Simulation summary

| Crystal | Case | Theory | Remark | EB(Si 2p3/2) − EB(Si 2p3/2 of Si bonded to 4 Br in gas-phase SiBr4) [eV] | ΔBE_initial(Si 2p3/2) vs. Si bonded to 4 Br in SiBr4(g) [eV] | Final-state effect on the Si 2p3/2 core-electron binding energy shift from Si bonded to 4 Br in gaseous SiBr4 [eV] |
|---|---|---|---|---|---|---|
| amorphous HfO2 bearing 6.7 OH groups per square nanometer | Si atom (bonded to 4 Br, and to 2 O of the surface) of intact adsorbed SiBr4, coverage 0.84 per nm² | r²SCAN ΔSCF on r²SCAN+rVV10 geometries | not checked against measurements; one small patch, and a learned potential made the glass; at best metastable, as a reacted form is lower | -2.21 | -1.15 | -1.06 |